Simulation summary

crystal	case	functional	remark	log10 of the uptake rate on TaN(100) over that on SiO2 (150 °C)	log10 of the uptake rate on TaN(100) over that on SiO2 (250 °C)	log10 of the uptake rate on TaN(100) over that on SiO2 (350 °C)
bare cubic TaN(100), distorted versus amorphous SiO2 with 4.1 OH per nm²	initial uptake of (cyclopentadienyl)tris(dimethylamido)hafnium with no inhibitor, precursor pressure of 10 Pa	transition-state theory on r2SCAN+rVV10 (no better than guessing on published processes)	this method missed its lab check on sticking probabilities; first steps on ideal surfaces, not a film's selectivity; one patch of a glass that a learned potential made; the slab has a lower form; this approach missed its lab check on selectivity; uptake on TaN(100) may be too high	0.0	0.0	0.0